Calculated properties

[MS2] Ir₂Sb₂TeS (P2₁) (remark: doubtful: it includes the strain energy of another functional's geometry): alloy formation enthalpy from the P213 parent compounds IrSbTe and IrSbS = 63.49 meV atom⁻¹